{"formula": "Na4Ag2Se3", "sg": "Immm", "xc": "hybrid DFT (HSE06)", "theoretical smallest direct band-gap energy E_g,dir [eV]": 2.69, "crystallographic density D_x [g/cc]": 3.71}
{"formula": "ammonium tetrafluorogallate", "sg": "I-4c2, no. 120", "xc": "hybrid DFT (HSE06)", "theoretical smallest direct band-gap energy E_g,dir [eV]": 8.07}
{"formula": "RbNaMg2F6", "sg": "P4mm, no. 99", "xc": "DFT (r2SCAN)", "crystallographic density D_x [g/cc]": 3.56, "E_hull (compound itself excluded from the hull) [meV per atom]": 31, "E_coh [eV/atom]": 4.55}
{"formula": "ZnC4O4", "sg": "I-4", "case": "gap: HSE06, wavelength: 589, thickness: 500", "xc": "r2SCAN with independent particles and HSE06's gap, where absorption reaches 1 per μm", "remark": "by direct transitions alone, 0.33 eV above the indirect gap", "absorption onset (α = 1 μm⁻¹) [eV]": 4.28}
{"formula": "Th2Bi", "sg": "I4/mcm, no. 140", "xc": "DFT (r2SCAN)", "crystallographic density D_x [g/cc]": 11.49, "E_hull (compound itself excluded from the hull) [meV per atom]": 64, "E_coh [eV/atom]": 5.18, "DOS at the Fermi level [per eV per atom]": 0.70}
{"formula": "Mg3WO6", "sg": "R3, no. 146", "xc": "r2SCAN, of the electrons alone, at long wavelengths", "index of refraction (n)": 1.959, "birefringence δ": 0.019}
{"formula": "K34Cd5SiO24", "sg": "P31m, no. 157", "xc": "DFT (r2SCAN)", "mean atomic volume [Å^3/atom]": 19.8}
{"formula": "Li4H3F", "sg": "P3m1", "xc": "DFT (r2SCAN)", "total (electronic + ionic) dielectric constant": 5.5}